PET-OMat-S (machine-learned potential) gives Na9Li6Mg [R3m, #160] (intermediate pair configuration) (remark: doubtful: the cells may differ in a second way, such as a distortion that only some of them made, so their differences needn't come from the stated change) a defect pairing energy (negative when pairing is favourable) of -0.219 eV.
r2SCAN gives In4Ga2B2As7N [Cm, #8] (distant pair) (remark: doubtful: the reference from which the result counts may be unsound) a defect pairing energy (negative when pairing is favourable) of -0.179 eV.